Simulation summary

[PW91] hcp Sc, P = 1.5 GPa: density of states within about 0.2 eV of the Fermi energy = 1.949 states/eV per atom, average Fermi velocity = 2.342 10⁵ m/s
[MEAM (force field)] δ-TiN, -2.4% [110] uniaxial strain: strain-induced change in total energy = 8.910 meV/atom, uniaxial tensile stress (negative in compression) = -12.67 GPa
[rev-vdW-DF2] L12 YPt₃: minimum optical phonon frequency ω_min at the Γ point (imaginary modes negative) = 118.6 cm^-1
[DFT-PBEsol] rutile SnO2 (space group P42/mnm), +0.75% biaxial strain in the (001) plane: isotropic aggregate VP = 6.631 km/s, transverse wave speed cT in a polycrystalline solid = 3.589 km/s, elastic-constant Debye temperature TD = 516.5 K [observed: unstrained SnO2 (rutile, P42/mnm): longitudinal speed of sound 7.02 km/s, transverse speed of sound 3.84 km/s, Debye temperature 554.8 K (298 K, from elastic constants, Hill average of measured single-crystal constants)]
[SevenNet-0 (machine-learned potential)] intermetallic NbCo₂Al (space group P4/mmm, No. 123): Hill shear modulus = 45.46 GPa, Young's modulus E in the Hill approximation = 127.7 GPa, elastic stiffness constant C11 = 270.3 GPa, elastic stiffness constant C12 = 184.0 GPa, elastic stiffness constant C13 = 196.0 GPa, elastic stiffness constant C33 = 330.7 GPa
[DFT-PBEsol] Sc3YN (space group Pm-3m): formation enthalpy = -0.59 eV per atom
[PET-OMat-S+D3(BJ) (machine-learned potential)] YScN2 (space group P-4m2): bulk modulus B = 128 GPa
[DFT-PBEsol] C1 Hf1 N1 Zr1 (space group P3m1, No. 156), lattice parameters set to HfNbCN values: density of states within about 0.2 eV of the Fermi energy = 0.296 states/eV per atom, average Fermi velocity = 5.377 10⁵ m/s, direction-averaged Drude plasma frequency = 4.691 eV, intraband plasma frequency ωp (E ∥ ab) = 3.917 eV, free-carrier plasma energy in the c direction = 5.944 eV, direction-averaged ρλ = 13.15 10⁻¹⁶ Ω m²